{"compound": "bare Mo(110) versus hydroxylated hexagonal La2O3(0001), with 10.0 OH per nm²", "system": "initial uptake of MoO2Cl2 with no inhibitor, precursor at 10 Pa", "method": "transition-state theory on optB88-vdW//r2SCAN+rVV10 (no better than guessing on published processes)", "remark": "r2SCAN+rVV10 missed its lab check on sticking probabilities; first steps on ideal surfaces, not a film's selectivity; the slab has a lower form; this approach missed its lab check on selectivity; uptake on La2O3 may be too high; uptake on Mo(110) may be too high", "log10 of the uptake rate on Mo(110) over that on La2O3 (250 °C)": 0.0, "log10 of the uptake rate on Mo(110) over that on La2O3 (400 °C)": 0.0}